Calculated properties

[DFT (PBEsol)] In6NP3As2 (Pm, no. 6): lattice parameter a = 7.105 Å, unit cell dimension b = 4.098 Å, lattice constant c = 10.01 Å
[DFT-LDA] ordered Cd0.25Hg0.25Zn0.5S (P-42m, no. 111), Au substituting for Zn (Au_Zn), 1 out of 8 (remark: doubtful: it includes the strain energy of another functional's geometry): substitutional energy = 2.55 eV
[DFT-LDA] ZrCuSn (P6_3mc, no. 186), neutral vacancy on the Cu sublattice (V_Cu), 36 atoms/cell: D(E) averaged from about 0.4 eV below to about 0.4 eV above E_F = 0.423 states/eV per atom
[DFT (PBEsol)] ZnTiF6 (R-3, no. 148), Ga substituting for Zn (Ga_Zn), 1 out of 4: net spin magnetization integrated over the cell = 1 Bohr magnetons, maximum local spin moment = 0.252 Bohr magnetons
[HISS] AgCuZnSnTe4 (I-4, no. 82) (remark: doubtful): theoretical largest spacing between adjacent energy levels near the Fermi level = 0.866 eV
[hybrid DFT (HSE06)] RhPd2In6 (P-3m1), (11-20) surface, 8.9 Å film: theoretical E_gap = 0.00 eV
[hybrid DFT (HSE06)] CrPdAg2 (P4/mmm, no. 123): volume per atom = 16.6 A^3/atom
[MACE-MPA-0 (machine-learned potential)] Cr3Ni12Zn (P4/mmm, no. 123): E_f = -0.05 eV atom⁻¹
[SevenNet-0 (machine-learned potential)] TiNb2N3 (P-6m2, no. 187): lowest Γ-point phonon frequency excluding acoustic modes (imaginary reported as negative) = 124.0 cm-1
[DFT (PBEsol)] Ir6Al2B, (111) thin film, roughly 9 angstroms thick, using the ordered phase's crystallographic axes, outermost aluminum atoms replaced by cadmium: mean nearest-neighbor separation = 2.195 Å, vertical height h between the lowest and highest atoms = 7.585 Å, nearest-neighbour distance from a substitution site to the rest of the slab = 2.812 Å
[r²SCAN+SOC] SrTe (P63/mmc) (remark: doubtful: it includes the strain energy of another functional's geometry): E_f = -1.97 eV atom⁻¹
[vdW-DF2] ordered Ta0.5Nb0.5Mo (Pmmm, no. 47), neutral Ta antisite on the Mo site (Ta_Mo) (next to 4 Mo and 4 Nb), 32 atoms/cell: D(E) averaged from about 0.4 eV below to about 0.4 eV above E_F = 0.757 states/eV per atom
[hybrid DFT (HSE06)] CrGa4 (Im-3m), neutral Cr vacancy, 25-atom cell: D(E) averaged from about 0.4 eV below to about 0.4 eV above E_F = 0.297 states/eV per atom
[DFT (r2SCAN)] Nb6RuAu (Pm-3, no. 200), neutral Au antisite on the Ru site (Au_Ru), 32-site supercell, all Δμ = 0 relative to the elemental phases: defect formation enthalpy ΔH_f = 0.49 eV
[HISS] Ag4Cu3 (C2/m, no. 12): D(E) averaged from about 0.2 eV below to about 0.2 eV above E_F = 0.206 states/eV per atom
[DFT (r2SCAN)] Zn2InSb2 (P-3m1): D(E) averaged from about 0.2 eV below to about 0.2 eV above E_F = 0.321 states/eV per atom